Formula	Symmetry	Method	Interband ε2 (3 eV)	Interband ε2 (5 eV)
Pt3GeBi5	P31m	r2SCAN+rVV10	17	6.6